DFT results

DD-PBE0 on HSE06 geometries predicts that the complex formed by Mg replacing Al and Hf replacing Al in 2H-aluminum nitride (charge +1, spin 1/2, about Cs symmetry, nucleus: Al with 4 N at 1.89 to 1.90 Å, 2.85 Å from the atom with the most spin) has a quadrupole coupling constant CQ(²⁷Al) of 1.28 MHz and a N↑ − N↓ in the atom's Voronoi cell of -0.005 electrons.

HSE predicts that the complex formed by Zr replacing Al and Zn replacing Al in corundum (aluminum oxide) (charge +1, spin 1/2, about C1 symmetry, nucleus: Al with 6 O at 1.82 to 2.00 Å, 1.86 Å from the atom with the most spin) has a quadrupole coupling constant CQ(²⁷Al) of -2.85 MHz, an asymmetry of the EFG tensor of 0.65, a N↑ − N↓ in the atom's Voronoi cell of -0.008 electrons, an atomic s spin population ρs (PAW sphere) of -0.003 electrons, a PAW-sphere p spin population of the atom of -0.005 electrons and a d contribution to the site's PAW-sphere spin magnetisation of -0.001 electrons.